Simulation summary

tetragonal Rb$_2$MoCl$_4$Br$_2$ [I4/mmm]
functional: DFT (LDA)
remark: doubtful: it includes the strain energy of another functional's geometry
formation energy: -1.55 eV/atom

tetragonal PtPd$_2$In [P4/mmm]
functional: DFT-r2SCAN
formation energy: -0.46 eV/atom

cubic Ir$_2$NiGa [Fm$\bar{3}$m], Ru$_{Ir}$, 1 of 16 replaced
functional: AM05
density of states within about 0.4 eV of the Fermi level: 1.080 states/eV per atom
spin polarisation near the Fermi level: -14.74 %
net spin moment of the cell: 10.59 μB
largest spin moment on one atom: 0.676 μB

Hf2Nb2C3 [C2/m]
functional: r²SCAN+SOC
density of states within about 0.2 eV of the Fermi level: 0.297 states/eV per atom